Computed values

We ran vdW-DF-cx on La₂ScNb [Pmm2, #25] (remark: doubtful) and found that its average vF is 2.384 10⁵ m/s.
When gold diantimonide [Fm-3m, #225] is calculated with PBE, the average vF is 11.11 10⁵ m/s, the C11 is 86.32 GPa, the C12 is 64.48 GPa and the C44 is -3.23 GPa.
We ran r2SCAN on MoSiC₂ [P3m1, #156] (biaxial ε∥ = +1%, (10-10) plane) and found that its average vF is 3.673 10⁵ m/s, its strain energy is 3.289 meV per atom and its average in-plane stress (tensile positive) is 4.425 GPa.
When NbVN2 [P3m1] (+2% uniaxial strain along [1-100]) is calculated with vdW-DF-cx, the average vF is 2.684 10⁵ m/s.
We ran AM05 on NaCl-type cadmium selenide and found that its average vF is 4.163 10⁵ m/s.
When Au [Im-3m] is calculated with r2SCAN, the average vF is 14.64 10⁵ m/s.
When S [C2/m] is calculated with PBEsol (remark: doubtful), the average vF is 5.802 10⁵ m/s.
We ran AM05 on HfZrN₂ [P-6m2, #187] (+1% [1-100] uniaxial strain, lateral dimensions fixed) (remark: doubtful) and found that its average vF is 4.629 10⁵ m/s.
When cadmium [Fm-3m, #225] is calculated with LDA (remark: doubtful), the average vF is 15.34 10⁵ m/s.
When SnGaGe2 [Pmm2] (on the lattice of SnSiGe2) is calculated with PBEsol, the average vF is 8.967 10⁵ m/s.
When HfMoN₂ [P-3m1, #164] (+2.25% uniaxial strain parallel to [1-100]) is calculated with LDA (remark: doubtful), the average vF is 3.290 10⁵ m/s.
When tungsten carbide [P6₃mc, #186] (keeping the WN lattice) is calculated with rev-vdW-DF2, the average vF is 3.833 10⁵ m/s, the C11 is 468.7 GPa, the C12 is 238.3 GPa, the C13 is 243.7 GPa, the C33 is 663.9 GPa and the C44 is -11.47 GPa.